Computed values

We ran vdW-DF2 on TiV5S6 (P-31m) (remark: doubtful: the cell and its end members may not have kept one structure) and found that its excess enthalpy over a mechanical mixture of P63/mmc TiS and P63/mmc VS is 0.846 meV/atom.